Simulation summary

[TASK] Fe_Ga with added H near the a-Al2O3/a-InGaZnO4 interface, 2.3 Å into the amorphous InGaZnO4 from interface 1 (remark: one site in one model; shallow levels aren't counted): most stable defect charge state with the Fermi energy at the amorphous InGaZnO4 valence-band edge = 2 e, q at EF = E_CBM of amorphous InGaZnO4 = 1 e
[TASK] oxygen-vacancy–hydrogen complex near the amorphous SiO2/amorphous InGaZnO4 interface (model no. 2), 6.4 Å into the amorphous InGaZnO4 from interface 2 (remark: one site in one model; shallow levels aren't counted; the passivant doesn't stay bonded at the defect; includes a wider rearrangement of the stack): most stable defect charge state with the Fermi energy at the amorphous InGaZnO4 valence-band edge = 3 e, q at EF = E_CBM of amorphous InGaZnO4 = 1 e